Computed values

Within LDA, the (110) surface of GeSe2 (I-42d) (8.6 Å film) (remark: doubtful: it includes the strain energy of another functional's geometry) is found to have an E$_{surf}$ of 0.64 J m⁻².